Calculated properties

A surface Zn atom (bonded to 3 O, and to O of the adsorbate; 1.4 Å below the adsorbate-free surface's top heavy atom; one of 3 alike) beside the adsorbed product of the step OH* + MeSO3H → O3SMe* + H2O on hydroxylated wurtzite ZnO(0001) with a bridging OH density of 5.6 × 10¹⁴ cm⁻² (coverage 0.92 per nm²) was studied in r²SCAN ΔSCF on r²SCAN+rVV10 geometries (remark: its lab check passed, but had no case like this; the slab has an unscreened polarization field; the product may have lower forms), where its Zn 2p3/2 core-level shift from the substrate line (final-state part only) equals 0.19 eV.